First-principles data

Q: What does TASK give for GeSnSSe (space group No. 160) (remark: doubtful: the gap is so narrow that the bands may be inverted)?
A: The hole mass (harmonic mean over directions) is 0.080 m_e.

Q: What does DFT-PBEsol give for Li2PdGa (space group No. 216)?
A: The density of states within about 0.2 eV of the Fermi level is 0.360 states/eV per atom and the mean Fermi velocity is 8.637 10⁵ m/s.